Simulation summary

| crystal | symmetry | system | method | electronic DOS in a window of about ±0.2 eV centered on the Fermi energy [states/eV per atom] |
|---|---|---|---|---|
| Sc3HfSb2C2 | P3m1 | - | r²SCAN | 0.462 |
| Zn3Al | C2/m | +2% (010) biaxial strain | r2SCAN+D4 | 0.283 |